According to r2SCAN meta-GGA, BaHfSi3O9 (P-6c2) has an elastic constant (C11) of 177 GPa, an elastic constant (C12) of 69.1 GPa, an elastic constant (C13) of 81.5 GPa, an elastic constant (C33) of 196 GPa and an elastic constant (C44) of 54.6 GPa.